First-principles data

the Mn-In compound MnIn<sub>2</sub> (P4/mmm) was studied in r2SCAN, where its mean distance to the nearest neighbour equals 2.817 Å, its lattice constant a equals 4.759 Å, its lattice constant c equals 3.014 Å and its mean distance from the In site to its 6 nearest neighbours equals 2.882 Å. the Ca-Co-Ir-Pb compound Ca<sub>4</sub>Co<sub>3</sub>Ir<sub>3</sub>Pb<sub>2</sub> (R-3m) (+3% biaxial (0001) strain at constant perpendicular cell length) was studied in r2SCAN, where its magnetic moment equals 0.41 μB/atom. Within rev-vdW-DF2, niobium palladium platinum germanide (Nb<sub>2</sub>PdPtGe<sub>2</sub>) (Pmc2<sub>1</sub>) is found to have a density of states within about 0.4 eV of the Fermi level of 0.619 states/eV per atom. Within PBE0, the Y-Co-Zn compound YCoZn<sub>4</sub> (F-43m) (under 5 GPa) is found to have a calculated smallest direct gap of 1.260 eV. EuPd2Si2 (P4/nmm) was studied in PBEsol+U, where its calculated band gap equals 0.00 eV. cesium potassium indium bromide (CsK<sub>2</sub>InBr<sub>4</sub>) (I4/mmm) (under 2 GPa) was studied in HSE06, where its volume equals 36.5 Å³/atom. Within PBEsol, MgPb3S3Se (R3m) (remark: without LO-TO splitting) is found to have a highest zone-center phonon of 266 cm-1. Within HSE06, Al<sub>4</sub>In<sub>3</sub>As<sub>6</sub>Sb (Imm2) (at the lattice parameters of Ga<sub>3</sub>Al<sub>4</sub>As<sub>6</sub>Sb) is found to have a calculated smallest direct gap of 1.416 eV.